Computed values

conversion of the ring species cyclo[C(C)CHCHCHCH]* to cyclo[C(C)CCHCHCH]* with release of H* onto Ir(111) by harmonic transition-state theory on RPBE//rev-vdW-DF2 -> log10 of the forward rate constant in s⁻¹ (200 °C) 6.1, log10 of the forward rate constant in s⁻¹ (300 °C) 7.5, log10 of the forward rate constant in s⁻¹ (400 °C) 8.5, log10 of the backward rate constant in s⁻¹ (300 °C, per site at unit coverages) 7.2
Si at the Σ11 (113)[1-10] symmetric tilt grain boundary in fcc Cu, substituting for Cu, 1.18 solute atoms per nm² by LAK + Landauer transport (remark: the same calculation in r2SCAN missed its lab check on pure metals' clean boundaries; may not be converged) -> specific resistance added to the clean boundary's 0.061 fΩ m², specific resistance 0.128 fΩ m², mean electron reflection probability 12.7 %, Landauer conductance per area 0.9885 ×10¹⁵ S/m²